zinc-blende CdS (space group F-43m), Ru on Cd's site, in the growth that favours it most, with chemical potentials relative to the elements of 0 eV for Ru and -0.56 eV for Cd by r2SCAN with HSE06 band edges (remark: an unsure finite-size correction; not checked against measurements) -> formation energy with Fermi level at valence band top (charge +3) 0.62 eV
rhombohedral BaTiO3 (space group R3m, #160), Cu_i center, under the most favourable growth conditions for the dopant, Δμ_Cu = 0 eV relative to the elemental phase by r2SCAN with HSE06 band edges (remark: a lower state may be missing; not checked against measurements) -> formation energy with Fermi level at valence band top (charge +3) -2.62 eV, formation energy with Fermi level at valence band top (charge +2) -1.23 eV, formation energy with Fermi level at valence band top (charge +1) 1.36 eV, formation energy with Fermi level in mid gap 2.73 eV
cubic ZnSe, O_i center, under the most favourable growth conditions for the dopant, Δμ_O = -1.58 eV relative to the elemental phase by r2SCAN with HSE06 band edges (remark: a lower state may be missing; not checked against measurements) -> formation energy with Fermi level at valence band top (charge 0) 1.86 eV, formation energy with Fermi level at valence band top (charge -2) 4.98 eV, formation energy with Fermi level in mid gap 1.86 eV
beta-Si3N4 (space group P63/m), Zn on Si's site, in the growth that favours it most, with chemical potentials relative to the elements of -0.19 eV for Zn and -1.6 eV for Si by r2SCAN with HSE06 band edges (remark: not checked against measurements) -> formation energy with Fermi level at valence band top (charge 0) 4.86 eV, formation energy with Fermi level at valence band top (charge -1) 5.89 eV, formation energy with Fermi level at valence band top (charge -2) 7.62 eV, formation energy with Fermi level in mid gap 1.86 eV
zinc-blende AlSb, H_Sb center, optimal growth conditions for doping, H at -0.71 eV and Sb at -0.48 eV on a chemical-potential scale where the pure elements are 0 by r2SCAN+rVV10 with HSE06 band edges (remark: an unsure finite-size correction; not checked against measurements) -> formation energy with Fermi level at valence band top (charge -3) 7.52 eV, formation energy with Fermi level at valence band top (charge -4) 9.42 eV
1T-HfS2, H_S center, optimal growth conditions for doping, H at -0.71 eV and S at -1.85 eV on a chemical-potential scale where the pure elements are 0 by r2SCAN+rVV10 with HSE06 band edges + a hydrogenic model with r2SCAN's band mass (remark: not checked against measurements) -> formation energy with Fermi level at valence band top (charge 0) 1.99 eV
rutile TiO2 (space group P42/mnm), interstitial Mg, in the growth that favours it most, with chemical potentials relative to the elements of -2.63 eV for Mg by r2SCAN with HSE06 band edges + a polaron self-interaction correction (remark: a lower state may be missing; not checked against measurements) -> formation energy with Fermi level at valence band top (charge +1) -1.16 eV
Pb2ZrTiO6 (space group R3m, #160), Zn_Pb center, at the 3a Wyckoff position, CN = 9 (O), d_avg = 2.77 Å, growth conditions most favourable for incorporation, Δμ(Zn) = -2.18 eV, Δμ(Pb) = -1.39 eV, zero = pure element by r2SCAN with HSE06 band edges + a polaron self-interaction correction (remark: not checked against measurements) -> formation energy with Fermi level at valence band top (charge +1) 0.99 eV
anosovite-type Ta3N5, Ru_Ta center, site 8f (6 N, ⟨d⟩ = 2.09 Å), Δμ(Ru) = 0 eV, Δμ(Ta) = -1.68 eV by r2SCAN with HSE06 band edges (remark: not checked against measurements) -> formation energy with Fermi level at valence band top (charge +3) 2.23 eV, formation energy with Fermi level at valence band top (charge +2) 2.99 eV, formation energy with Fermi level at valence band top (charge +1) 3.56 eV, formation energy with Fermi level at valence band top (charge 0) 4.35 eV, formation energy with Fermi level at valence band top (charge -1) 5.76 eV, formation energy with Fermi level at valence band top (charge -2) 7.33 eV
fluorite CaF2, C_i center, each chemical potential set to the energy per atom of the pure element by HSE (remark: a lower state may be missing; not checked against measurements) -> formation energy with Fermi level at valence band top (charge -2) 22.14 eV, formation energy with Fermi level at valence band top (charge -3) 30.97 eV
zinc-blende GeSi (space group F-43m, #216), Ca_Si center, optimal growth conditions for doping, Ca at -1.65 eV and Si at 0 eV on a chemical-potential scale where the pure elements are 0 by r2SCAN with HSE06 band edges (remark: not converged with the cell's size; not checked against measurements) -> formation energy with Fermi level at valence band top (charge +1) 3.66 eV, formation energy with Fermi level at valence band top (charge 0) 3.90 eV, formation energy with Fermi level at valence band top (charge -1) 4.45 eV, formation energy with Fermi level at valence band top (charge -2) 5.17 eV, formation energy with Fermi level in mid gap 3.90 eV
β-SiC, P_C center, optimal growth conditions for doping, P at -0.11 eV and C at -0.34 eV on a chemical-potential scale where the pure elements are 0 by r2SCAN with HSE06 band edges (remark: not converged with the cell's size; not checked against measurements) -> formation energy with Fermi level at valence band top (charge +1) -0.09 eV, formation energy with Fermi level in mid gap 1.02 eV
2H-MoTe2, Cu_i center, under the most favourable growth conditions for the dopant, Δμ_Cu = 0 eV relative to the elemental phase by r2SCAN+rVV10 with HSE06 band edges + a hydrogenic model with r2SCAN's band mass (remark: a lower state may be missing; not converged with the cell's size; not checked against measurements) -> formation energy with Fermi level at valence band top (charge 0) 1.50 eV
tetragonal PbTiO3 (space group P4mm, #99), Cr_Ti center, optimal growth conditions for doping, Cr at -3.9 eV and Ti at -7.27 eV on a chemical-potential scale where the pure elements are 0 by r2SCAN with HSE06 band edges (remark: not checked against measurements) -> formation energy with Fermi level at valence band top (charge +2) -0.49 eV, formation energy with Fermi level at valence band top (charge +1) -0.27 eV, formation energy with Fermi level at valence band top (charge 0) 0.67 eV, formation energy with Fermi level at valence band top (charge -1) 2.00 eV
CuAu-ordered GaAlAs2 (space group P-4m2), Si on As's site, an ordered alloy, in the growth that favours it most, with chemical potentials relative to the elements of 0 eV for Si and -0.9 eV for As by r2SCAN with HSE06 band edges (remark: not checked against measurements) -> formation energy with Fermi level at valence band top (charge 0) 1.47 eV, formation energy with Fermi level at valence band top (charge -1) 1.57 eV, formation energy with Fermi level in mid gap 0.65 eV
ScAl7N8 (space group Cm, #8), Zn_Sc center, ordered alloy, under the most favorable growth conditions for the defect, Δμ_Zn = 0 eV and Δμ_Sc = -3.33 eV relative to the elemental phases by r2SCAN with HSE06 band edges (remark: the host itself is unstable; the chemical potentials are unsure; not checked against measurements) -> formation energy with Fermi level at valence band top (charge +2) 1.67 eV, formation energy with Fermi level at valence band top (charge -1) 2.68 eV, formation energy with Fermi level at valence band top (charge -2) 8.64 eV, formation energy with Fermi level in mid gap 0.00 eV
bixbyite In2O3, As_i center, each chemical potential set to the energy per atom of the pure element by HSE (remark: a lower state may be missing; an unsure finite-size correction; not checked against measurements) -> formation energy with Fermi level at valence band top (charge +5) -4.99 eV
cubic Y2O3 (space group Ia-3), interstitial Pt, in the growth that favours it most, with chemical potentials relative to the elements of 0 eV for Pt by r2SCAN with HSE06 band edges (remark: a lower state may be missing; not checked against measurements) -> formation energy with Fermi level at valence band top (charge +2) -0.74 eV, formation energy with Fermi level at valence band top (charge +1) 1.93 eV, formation energy with Fermi level at valence band top (charge 0) 4.02 eV, formation energy with Fermi level at valence band top (charge -1) 8.53 eV, formation energy with Fermi level at valence band top (charge -2) 11.74 eV, formation energy with Fermi level at valence band top (charge -3) 17.30 eV
GaAl7N8 (space group Cm, #8), Mo_i center, ordered compound, μ_i set to the pure elements by HSE (remark: a lower state may be missing; a hybrid suits this metal reservoir poorly; not checked against measurements) -> formation energy with Fermi level at valence band top (charge -2) 19.72 eV
rutile SnO2 (space group P4_2/mnm, #136), Li_i center, under the most favourable growth conditions for the dopant, Δμ_Li = -1.98 eV relative to the elemental phase by r2SCAN with HSE06 band edges + a hydrogenic model with r2SCAN's band mass (remark: a lower state may be missing; not checked against measurements) -> formation energy with Fermi level at valence band top (charge 0) 0.39 eV
orthorhombic GeSe, As_Se center, optimal growth conditions for doping, As at -0.16 eV and Se at -0.45 eV on a chemical-potential scale where the pure elements are 0 by r2SCAN+rVV10 with HSE06 band edges (remark: not checked against measurements) -> formation energy with Fermi level at valence band top (charge +1) 1.30 eV, formation energy with Fermi level at valence band top (charge 0) 1.27 eV, formation energy with Fermi level at valence band top (charge -1) 1.32 eV, formation energy with Fermi level in mid gap 0.64 eV
zinc-blende InAs, W_i center, under the most favourable growth conditions for the dopant, Δμ_W = 0 eV relative to the elemental phase by r2SCAN+rVV10 with HSE06 band edges (remark: a lower state may be missing; the defect may not keep this charge in a larger cell; an unsure finite-size correction; not checked against measurements) -> formation energy with Fermi level at valence band top (charge +5) 4.64 eV, formation energy with Fermi level at valence band top (charge +4) 4.22 eV
monoclinic HfO2, Mn_Hf center, optimal growth conditions for doping, Mn at -2.88 eV and Hf at -8.09 eV on a chemical-potential scale where the pure elements are 0 by r2SCAN with HSE06 band edges (remark: a lower state may be missing; not checked against measurements) -> formation energy with Fermi level at valence band top (charge +3) 1.15 eV
HfZrO4 (space group Cmmm, #65), Bi_Hf center, optimal growth conditions for doping, Bi at -1.56 eV and Hf at -9.21 eV on a chemical-potential scale where the pure elements are 0 by r2SCAN with HSE06 band edges (remark: the host itself is unstable; the chemical potentials are unsure; not checked against measurements) -> formation energy with Fermi level at valence band top (charge +1) -0.71 eV, formation energy with Fermi level at valence band top (charge 0) 1.32 eV, formation energy with Fermi level at valence band top (charge -1) 3.06 eV, formation energy with Fermi level in mid gap 0.41 eV